Simulation summary

Formula; Space group; Method; Average volume per atom [Å3/atom]
BeB₆C; C2/m; r2SCAN; 7.1
Na₂YScS₄; R3̄m; r2SCAN; 21.4
TaRe; Pm3̄m; r2SCAN; 16.2
LiMg₂Ga₄; I4/mmm; r2SCAN; 17.6
Fe₄Ni₃; P1̄; r2SCAN; 11.3
Ge₂SeS; R3m; r2SCAN+rVV10; 22.6
HfTiNbTc; F-43m; PBEsol; 16.7
BaGe2B6; R3m; r2SCAN; 14.7
Hf14Zr2C9; R-3m; r2SCAN; 15.9
Fe₃GePo₂; P6₃/mmc; r2SCAN; 21.1
Sc₃ZrN₄; Pm3̄m; r2SCAN; 11.6
Mg(XeF₂)₂(AsF₆)₂; Pbam; r2SCAN+rVV10; 15.8
LiIn₂GeAs; R3m; r2SCAN+rVV10; 23.8
SrLa₄Ti₄O₁₅; P3̄c1; r2SCAN; 12.2
MgAl₂Se₄; I4̄; r2SCAN+rVV10; 25.1
V₃N₂; R3̄c; r2SCAN; 9.7